{"compound": "amorphous Al₂O₃ on an amorphous Si₃N₄ substrate", "system": "mean line of the regular Si atoms inside the amorphous Si3N4 in a stack", "method": "PBEsol ΔSCF on HSE06 geometries", "remark": "one small model of the interface", "Si 2p BE vs. amorphous Si₃N₄ VBM (calibrated to one measured line) [eV]": 101.04}
{"compound": "W(110)/a-SiO₂/W(110) stack with 1.8 extra O atoms per nm²", "system": "Si atom (bonded to 2 O at 1.68 to 1.70 Å, 1 Si at 2.39 Å and 2 W at 2.52 to 2.74 Å; 2.0 Å into the amorphous SiO2 from the electrode's outer plane) in a stack", "method": "r2SCAN ΔSCF", "remark": "atoms' shifts narrowly missed their lab check; one small model of the interface; the stack has a lower, rebuilt form; the oxide's binding energies are probably too high", "Fermi-level-referenced Si 2p binding energy (calibrated with one measured line) [eV]": 101.08}
{"compound": "Si(001)–SiO₂ interface subjected to a biaxial compression of 1.5%", "system": "mean line of the regular Si atoms inside the amorphous SiO2 in a stack", "method": "r2SCAN ΔSCF on HSE06 geometries", "remark": "one small model of the interface; includes this model's interface dipole", "Si 2p binding energy relative to the Si valence band maximum, calibrated to one measured line [eV]": 103.62}
{"compound": "HfSiO₄/Si(001)", "system": "mean line of the regular Si atoms inside the amorphous HfSiO4 in a stack", "method": "r2SCAN ΔSCF on HSE06 geometries", "remark": "one small model of the interface; includes this model's interface dipole", "Si 2p binding energy relative to the Si valence band maximum, calibrated to one measured line [eV]": 102.76}
{"compound": "SiO2 on relaxed Si0.75Ge0.25(001)", "system": "mean line of the regular Si atoms inside the amorphous SiO2 in a stack", "method": "r2SCAN ΔSCF on HSE06 geometries", "remark": "one small model of the interface; the alloy is an ordered stand-in; includes this model's interface dipole", "Si 2p binding energy relative to the Si₀.₇₅Ge₀.₂₅ VBM, calibrated to one measured peak [eV]": 103.84}
{"compound": "amorphous SiO₂ sandwiched between TiN(001) electrodes with 1.7 additional O atoms/nm²", "system": "Si atom (bonded to 5 O at 1.71 to 1.90 Å and 1 N at 1.98 Å; bonded to the added O; 2.1 Å into the amorphous SiO2 from the electrode's outer plane) at interstitial O (2.0 Å into the amorphous SiO2 from the electrode's outer plane) in a stack", "method": "r2SCAN ΔSCF", "remark": "atoms' shifts narrowly missed their lab check; one small model of the interface; the oxide's binding energies are probably too high", "Fermi-level-referenced Si 2p binding energy (calibrated with one measured line) [eV]": 103.03}
{"compound": "amorphous SiO2 between Mo(110) electrodes with 1.8 more O per nm²", "system": "Si atom (bonded to 3 O at 1.66 to 1.67 Å and 1 Mo at 2.62 Å; 2.1 Å into the amorphous SiO2 from the electrode's outer plane) in a stack", "method": "LAK ΔSCF on r2SCAN geometries", "remark": "atoms' shifts narrowly missed their lab check; one small model of the interface; the stack has a lower, rebuilt form; the oxide's binding energies are probably too high", "Fermi-level-referenced Si 2p binding energy (calibrated with one measured line) [eV]": 101.65}
{"compound": "Mo(110)/a-Al₂O₃/Mo(110) stack with 6.2 extra O atoms per nm²", "system": "added Si atom (bonded to 4 O at 1.60 to 1.64 Å; 2.9 Å into the amorphous Al2O3 from the electrode's outer plane) at Si on Al's site (2.9 Å into the amorphous Al2O3 from the electrode's outer plane) in a stack", "method": "LAK ΔSCF on r2SCAN geometries", "remark": "atoms' shifts narrowly missed their lab check; one small model of the interface; the stack has a lower, rebuilt form; includes a wider rearrangement of the stack; the oxide's binding energies are probably too high", "Fermi-level-referenced Si 2p binding energy (calibrated with one measured line) [eV]": 103.90}